Simulation summary

hybrid DFT (HSE06) gives a pair made of a single vacancy and interstitial fluorine (V_{Ge}–F_{i}) in diamond-cubic Ge (at the measured lattice, charge -1, spin 1, about Cs symmetry, nucleus: Ge with 3 Ge at 2.47 to 2.53 Å, 3.36 Å from the atom with the most spin) (remark: the ground state is unsure; probably depends on the cell's size; the isotropic part lacks core polarization) an isotropic component of the germanium-73 hyperfine tensor of -132 MHz and a uniaxial part (A∥ − A_iso)/2 of the Ge-73 hyperfine tensor of -2.81 MHz. DD-PBE0 on HSE06 geometries gives an yttrium dopant on a germanium site (YGe) in rutile GeO2 (P42/mnm) (charge +1, spin 1, about C2v symmetry, nucleus: Ge with 6 O at 1.83 to 1.98 Å, 1.98 Å from the atom with the most spin, mean of 2 alike) (remark: the isotropic part lacks core polarization) an isotropic component of the germanium-73 hyperfine tensor of 3.51 MHz and a uniaxial part (A∥ − A_iso)/2 of the Ge-73 hyperfine tensor of 0.09 MHz.